the aqueous oxidation of the Si-Ge bond of Si(OH)2-Ge on an edge of a ten-atom cage cut from silicon and capped with H, as on a (100) face, with Si elsewhere (a cluster model of SiGe) by H2O2 (3 additional explicit water molecules, 1 M etchant, stepwise oxidation) was studied in ωB97M-V/C-PCM//B3LYP-D4 (remark: this method missed its lab check), where its Gibbs free energy of association of the separated reactants into the reactant complex at 25 °C equals 20.9 kJ mol⁻¹, its G(first intermediate, adduct) − G(separated reactants) at 25 °C equals 69.3 kJ mol⁻¹, its ΔG(TS2, 2 H transfers) vs. separated reactants at 25 °C equals 78.0 kJ mol⁻¹, its relative free energy at 25 °C of the adduct formed as the second intermediate, with the sum of the isolated reactants set to zero equals 46.6 kJ mol⁻¹, its Gibbs energy of the third transition state relative to the separated reactants (Ge-O forms, Si-Ge breaks, O-O breaks and 3 H transfers, 25 °C) equals 83.4 kJ/mol and its free energy of the product complex with respect to the isolated reactants at 25 °C equals -436.5 kJ mol⁻¹.